Computed values

According to r2SCAN+rVV10, MnCo8 (I4/mmm) has a net magnetization of 1.99 μ_B/atom. At the r2SCAN+rVV10 level, BaLaCuSe3 (Pnma, No. 62) shows a net magnetization of 0.00 μ_B/atom. According to r2SCAN+rVV10, SrN2 (strontium diazenide) (I4/mmm, No. 139) has a net magnetization of 0.00 μ_B/atom. At the r2SCAN+rVV10 level, double perovskite La2MgGeO6 shows a net magnetization of 0.00 μ_B/atom. According to r²SCAN, Na2Sr4N (I41/amd, No. 141) has a net magnetization of 0.00 μ_B/atom. At the r²SCAN level, LuCuS2 (P3m1, No. 156) shows a net magnetization of 0.00 μ_B/atom. At the r²SCAN level, Ca2CdZn2S5 (I-4m2, No. 119) shows a net magnetization of 0.00 μ_B/atom. According to r2SCAN+U, MgCo2Mn2O8 (Imm2, No. 44) has a net magnetization of 0.00 μ_B/atom. According to HSE06, GaAlN2 (P3m1, No. 156) has a net magnetization of 0.00 μ_B/atom. At the r²SCAN level, Y2NpS3 (I4/mmm, No. 139) shows a net magnetization of 0.00 μ_B/atom. At the r2SCAN+rVV10 level, MgCdSeS (P3m1) shows a net magnetization of 0.00 μ_B/atom. According to r2SCAN+U, TlFeMo2O8 (P-3, No. 147) has a net magnetization of 0.00 μ_B/atom. According to r²SCAN, Mg2Sc3CrS8 (R-3m, No. 166) has a net magnetization of 0.00 μ_B/atom. According to r²SCAN, V3SiN (Cmcm, No. 63) has a net magnetization of 0.00 μ_B/atom. According to HSE06+D3, MgAl2S4 (magnesium thioaluminate) (R-3m, No. 166) has a net magnetization of 0.00 μ_B/atom. According to HSE06, CuAl3P2Se2 (P-4m2) has a net magnetization of 0.00 μ_B/atom. According to r²SCAN, Sc11Ru4 (Fm-3m, No. 225) has a net magnetization of 0.00 μ_B/atom. According to r²SCAN, γ-triphosphorus pentanitride has a net magnetization of 0.00 μ_B/atom. At the r²SCAN level, LaAuIn2 (I4/mmm, No. 139) shows a net magnetization of 0.00 μ_B/atom. At the r²SCAN level, ZrMn4Si2 (P42/mnm, No. 136) shows a net magnetization of 0.00 μ_B/atom. At the rev-vdW-DF2 level, Ba3ZnGa (Amm2, No. 38) shows a net magnetization of 0.00 μ_B/atom. According to r2SCAN+U+rVV10, Cs2NaMoBr6 (Fm-3m, No. 225) has a net magnetization of 0.00 μ_B/atom. According to PBEsol, Y2BiO2 (I4/mmm, No. 139) has a net magnetization of 0.00 μ_B/atom. According to r2SCAN+rVV10, As16S17 (P2, No. 3) has a net magnetization of 0.00 μ_B/atom. At the r²SCAN level, W3NiB3 (Cmcm, No. 63) shows a net magnetization of 0.00 μ_B/atom. According to r²SCAN, BaMg4Sn2 (P42/mnm) has a net magnetization of 0.00 μ_B/atom. At the r2SCAN+rVV10 level, LiSr4B3N6 (Im-3m, No. 229) shows a net magnetization of 0.00 μ_B/atom. At the B3LYP level, Zn2HfO4 (P4122, No. 91) shows a net magnetization of 0.00 μ_B/atom. According to r²SCAN, Ti3Ag (P4/nmm, No. 129) has a net magnetization of 0.00 μ_B/atom. According to r²SCAN, Sc2BiP (R-3m) has a net magnetization of 0.00 μ_B/atom. According to r²SCAN, Co2Si-type Pd2Sn has a net magnetization of 0.00 μ_B/atom. According to r2SCAN+rVV10, Nb3SeS3 (P21/m, No. 11) has a net magnetization of 0.00 μ_B/atom.